| crystal | symmetry | method | formation energy from the elements [eV/atom] |
|---|---|---|---|
| KNa2PO4 | I-42m | DFT (r2SCAN) | -2.38 |
| Cu2Th9P2O16 | R-3m | DFT (r2SCAN) | -3.61 |
| LaPbSn2 | P4/mmm | DFT (r2SCAN) | -0.55 |
| Ag2I2TeZn | #186 | r²SCAN+rVV10 | -0.33 |
| C2CaK2O6 | #166 | DFT (r2SCAN) | -2.17 |
| C4MoZr3 | #166 | DFT (r2SCAN) | -0.73 |
| ClHTi | #59 | rev-vdW-DF2 | -0.94 |
| CrIS | #59 | r²SCAN+rVV10 | -0.86 |